Formula & Symmetry & System & Theory & Remark & Result \\
\hline
β-Si$_3$N$_4$(0001) with 6.0 NH$_2$/nm² and 6.0 NH/nm² after substituting Cl for 6.0 NH$_2$/nm² & - & one impact of a neutral 25 eV Ar atom, normal incidence, aimed 0.1 Å from the highest Si atom, on a line passing 1.00 Å from an Cl 1.7 Å above the top and 0.10 Å from an Si 0.1 Å below the top, slab at 0 K, depths below the host's highest atom, negative above it & r²SCAN molecular dynamics & one trajectory, not a mean & instantaneous penetration depth of the projectile at 1.2 fs -5.25 Å; instantaneous penetration depth of the projectile at 7.1 fs -4.60 Å; instantaneous penetration depth of the projectile at 13 fs -3.96 Å; instantaneous penetration depth of the projectile at 19 fs -3.34 Å; instantaneous penetration depth of the projectile at 24.2 fs -2.90 Å; instantaneous penetration depth of the projectile at 27.1 fs -2.70 Å \\
rutile titania & P4$_2$/mnm, no. 136 & point defect $\mathrm{Zn_{Ti}}$, charge -1, spin 1/2, about Cs symmetry, nucleus: O with 3 Ti at 1.93 to 1.98 Å, 2.68 Å from the atom with the most spin, mean of 2 alike & DD-PBE0 on HSE06 geometries & this charge is never the stable one & isotropic ¹⁷O HFCC -3.72 MHz; anisotropic part b of the ¹⁷O hyperfine interaction (A∥ = a$_{iso}$ + 2b) -5.26 MHz; e²qQ/h for ¹⁷O 1.52 MHz; Voronoi spin population of the atom 0.029 electrons \\
SiMe3Cl adsorbed on α-quartz SiO2(10-10) with 7.6 vicinal silanols per nm² & - & 0.76 intact molecules per nm² & r²SCAN+rVV10 & this method missed its lab check & adsorption energy E$_{ads}$ (negative = exothermic) -0.45 eV \\
H$_3$PO$_4$-mediated Si–O bond scission in the SiO$_2$ model cluster Si(OH)F$_2$-OSiH$_3$ in water & - & 1 additional explicit water molecule(s), etchant 1 mol/L, associative pathway & PBE0-D3(BJ)/SMD//B3LYP-D4 & this method missed its lab check; in ωB97M-V/SMD it lies below a neighboring minimum, so is no barrier from that side & Gibbs free energy of the first transition state (Si-O bond formation) relative to the separated reactants at 25 °C 29.2 kJ/mol; relative Gibbs energy of TS2 (hydrogen transfer, 25 °C, separated reactants as zero) 48.0 kJ/mol \\
a-In-Ga-O (cation ratio In:Ga = 2:1) & - & In atom (neighbours O at 2.05, 2.13, 2.18, 2.25, 2.25 and 2.31 Å; nearest metal In at 2.94 Å; 6.07 Å from the defect) at an O vacancy holding one H (charge 0; as H on metal; the missing O was bonded to 2 In and 2 Ga; nearest metals In at 1.8 Å, Ga at 2.1 Å, In at 2.5 Å, Ga at 2.9 Å and In at 3.0 Å) & LAK on r²SCAN geometries & not checked against measurements; a learned potential made the glass; it may ionize in a larger cell; the isotropic part lacks core polarization; this form is never the stable one in HSE06 & isotropic hyperfine parameter a for In-115 76.2 MHz; principal hyperfine parameter A$_{ii}$ of ¹¹⁵In (smallest in magnitude) 74.9 MHz; A$_{mid}$(¹¹⁵In) (hyperfine principal value of intermediate magnitude) 75.2 MHz; ¹¹⁵In hyperfine interaction along the principal axis of strongest coupling 78.5 MHz \\
(100) face of bare copper & - & ordered monolayer of the thiol C11H25NS (R-SH → RS* + ½ H2, R = 11-aminoundecyl), molecules packed at 5.26 per nm², 2 to a cell & rev-vdW-DF2 & without the metal adatoms that real thiolates bind & gauche defect count of the molecular tails 0 per cell; mean count of surface attachment bonds 4 per molecule; mean bonding distance between sulfur in the molecule and copper in the surface 2.41 Å \\
bixbyite In2O3 & Ia-3 & N on O's site next to N on O's site, charge +2, spin 1, about C2 symmetry, nucleus: O with 4 In at 2.13 to 2.25 Å, 3.5 Å from the atom with the most spin, mean of 2 alike & r²SCAN on HSE06 geometries & in a test radical the isotropic part was over 25% off the all-electron value & isotropic ¹⁷O HFCC -2.87 MHz; anisotropic part b of the ¹⁷O hyperfine interaction (A∥ = a$_{iso}$ + 2b) -1.08 MHz \\
cuprite dicopper oxide & - & $\mathrm{Cl_{O}}$–$\mathrm{Cl_{O}}$ complex, net charge -2 e & r²SCAN & - & Bader charge on a single Cu atom at 3.1 Å from the defect centre 0.21 e; Bader charge on a single Cu atom at 3.4 Å from the defect centre 0.24 e; 2-atom average of the Cu net atomic charge (Bader) at 3.9 Å from the defect center 0.55 e; Bader charge on a single Cu atom at 4.1 Å from the defect centre 0.56 e; Bader charge on a single Cu atom at 4.7 Å from the defect centre 0.58 e; Bader charge of one Cu atom 4.8 Å from the defect center (lower value of the 2 types at that distance) 0.11 e \\
magnesia (MgO) & - & point defect $\mathrm{Ag_{Mg}}$, M$_{tot}$ = 1 μ_B at q = +2, M$_{tot}$ = 2 μ_B at q = +1 & DD-r²SCAN & - & mass-weighted displacement ΔQ between charge states +2 and +1 1.36 amu^½ Å; max. atomic displacement, +2/+1 0.14 Å \\
clean monoclinic HfO$_2$($\bar{1}$11) surface & - & band of the symmetric N-C stretch of CH3 bonded to N (mixed with the Si-O stretch of O bonded to two Hf and Si; the higher in wavenumber of 2 such; one mode per cell) at the reacting site after the step SiMe2(NMe2)2 → SiMe2(NMe2)* + NMe2*, 1.3 nm² supercell & rev-vdW-DF2 & not checked against measurements; the product may have lower forms & out-of-plane IR intensity per cell 84 km/mol \\
Ni (bulk) & Fm-3m & etch reaction Ni(s) + 2 HCl(g) + N2H4(g) → NiCl2(N2H4)(g) + H2(g) & RPBE//r²SCAN+rVV10 & only r2SCAN+rVV10 has a lab check's verdict & overall reaction energy per atom removed 0.04 eV \\
TiSi2 & Cmcm & Co migration by the vacancy mechanism, on Ti's site, paired with a vacancy of Ti, axes a < c < b & optB86b-vdW on r²SCAN geometries & not checked against measurements & solute–vacancy binding energy (positive = attractive) 0.14 eV \\
clean (110) surface of molybdenum & - & band of the symmetric Mo-Si stretch of SiH bonded to three Mo (one mode per cell) at the reacting site after the step SiH4 → SiH3* + H*, 1.1 nm² supercell & rev-vdW-DF2 & not checked against measurements; the product may have lower forms & out-of-plane IR intensity per cell 2.2 km/mol \\
Ruddlesden-Popper Sr$_5$Ti$_4$O$_{13}$ supercell (2 f.u.) containing 2 La on the Sr sublattice and 2 Sc on the Ti sublattice & - & lowest-energy arrangement found, stress-free relaxation, SG P$\bar{1}$, a ≤ b per the ideal Ruddlesden-Popper cell, single domain at 0 K with strain fixed & r²SCAN+rVV10 with PBEsol's Born charges and ε∞ & this method missed its lab check & min. principal dielectric constant (static) 30.5; intermediate principal static dielectric constant 104; maximum static dielectric eigenvalue ε$_{max}$ 130 \\
Ti(CH3)Cl3 adsorbed on Al-terminated γ-TiAl(110) precovered with 17.5 Al per nm² & - & 1.37 nm² cell & r²SCAN+rVV10//rev-vdW-DF2 & the same calculation in rev-vdW-DF2 missed its lab check on clean surfaces; the slab's lower magnetic state isn't used & E$_{ads}$ (negative if bound) -0.40 eV \\
monoclinic (P21/c) Hf0.75Zr0.25O2 with Si on 6.25% of the cation sites & - & stress-free, one quasi-random Hf23Zr7Si2O64 cell & r²SCAN+rVV10 & - & effective coordination of Si atoms 4.4; mean bond length at Si sites 1.722 Å; effective coordination of Hf atoms 6.4; mean bond length at Hf sites 2.114 Å; effective coordination of Zr atoms 6.6; mean bond length at Zr sites 2.133 Å \\